Q: What does RPBE ΔSCF on r²SCAN+rVV10 geometries give for a surface Pt atom (bonded to H and 9 Pt; level with the adsorbate-free surface's top heavy atom; one of 4 alike) beside reacted SiH2Cl2 (split into Cl2Si (on Pt) and 2 × H (on Pt)) on bare Pt(111) (coverage 0.94 per nm²) (remark: its lab check passed, but had no case like this; other products may be lower)?
A: The core-level Pt 4f7/2 binding energy (from the Fermi level, calibrated to one measured line) is 70.85 eV and the core-level Pt 4f7/2 binding-energy shift (relative to the substrate's own line) is -0.21 eV.